We ran DFT-PBE on A15 GaMo3 (space group Pm-3n) (on the lattice of Mo3Al) and found that its density of states within about 0.2 eV of the Fermi energy is 0.475 states/eV per atom. We ran PBE+SOC on AlB2-type hafnium diboride and found that its density of states within about 0.2 eV of the Fermi energy is 0.100 states/eV per atom. When ordered RuGe0.5Si0.5 (space group P4/mmm) is calculated with DFT-r2SCAN (remark: doubtful), the density of states within about 0.2 eV of the Fermi energy is 0.128 states/eV per atom. We ran DFT-PBE on MoN2Ta (space group P-6m2) and found that its density of states within about 0.2 eV of the Fermi energy is 0.445 states/eV per atom and its average v_F is 4.883 10⁵ m/s. We ran DFT-PBEsol on WRu2Al (space group Fm-3m) (remark: doubtful: the average over energy may be far from the value at the Fermi level itself, and can even change the other way) and found that its density of states within about 0.2 eV of the Fermi energy is 1.148 states/eV per atom. When LuRh3B (space group Pm-3m) is calculated with DFT (LDA), the density of states within about 0.2 eV of the Fermi energy is 0.639 states/eV per atom. When AgNiRh2 (space group I4/mmm) is calculated with DFT-PBE, the density of states within about 0.2 eV of the Fermi energy is 1.367 states/eV per atom, the average v_F is 3.091 10⁵ m/s, the spin polarization P close to the Fermi level is -2.63 % and the max. atomic spin moment m_s is 0.577 μB. We ran r2SCAN+rVV10+SOC on AlN2W (space group P3m1) and found that its density of states within about 0.2 eV of the Fermi energy is 0.636 states/eV per atom and its average v_F is 2.382 10⁵ m/s. When AgCuAl (space group F-43m) is calculated with DFT-PBEsol, the density of states within about 0.2 eV of the Fermi energy is 0.387 states/eV per atom, the average v_F is 11.41 10⁵ m/s, the polycrystalline shear modulus in the Voigt-Reuss-Hill approximation is 8.88 GPa, the E_VRH is 25.88 GPa, the elastic stiffness coefficient c11 is 115.4 GPa and the elastic stiffness coefficient c12 is 92.58 GPa. We ran DFT-PBE on NbTa2 (space group P-3m1) and found that its density of states within about 0.2 eV of the Fermi energy is 1.275 states/eV per atom and its average v_F is 3.942 10⁵ m/s. Measurements on Cu (Fm-3m) find a plasma energy of 9.3 eV (bulk, Drude parameter). We ran AM05 on fcc copper and found that its density of states within about 0.2 eV of the Fermi energy is 0.285 states/eV per atom, its average v_F is 11.33 10⁵ m/s, its unscreened plasma energy averaged over polarisation directions is 9.297 eV and its bulk resistivity × MFP, directional mean is 6.494 10⁻¹⁶ Ω m². We ran r2SCAN+rVV10 on AlCu2Pt (space group Fm-3m) and found that its density of states within about 0.2 eV of the Fermi energy is 0.302 states/eV per atom and its average v_F is 10.81 10⁵ m/s. When β-tin (space group I4_1/amd) (at 3 GPa) is calculated with DFT-PBEsol, the density of states within about 0.2 eV of the Fermi energy is 0.442 states/eV per atom, the average v_F is 13.35 10⁵ m/s, the unscreened plasma energy averaged over polarisation directions is 9.422 eV, the bare in-plane plasma frequency ω_p,ab is 9.672 eV, the free-carrier plasma energy in the c direction is 8.899 eV and the bulk resistivity × MFP, directional mean is 8.012 10⁻¹⁶ Ω m². When β-cobalt aluminide is calculated with DFT-PBE, the density of states within about 0.2 eV of the Fermi energy is 0.430 states/eV per atom. We ran DFT-PBEsol on Cr3Ge (space group Pm-3n) and found that its density of states within about 0.2 eV of the Fermi energy is 0.747 states/eV per atom, its polycrystalline shear modulus in the Voigt-Reuss-Hill approximation is 145.8 GPa, its E_VRH is 367.2 GPa, its elastic stiffness coefficient c11 is 477.7 GPa, its elastic stiffness coefficient c12 is 143.4 GPa and its elastic stiffness coefficient c44 is 133.0 GPa. We ran DFT-PBE on hcp lutetium (remark: doubtful) and found that its density of states within about 0.2 eV of the Fermi energy is 1.734 states/eV per atom.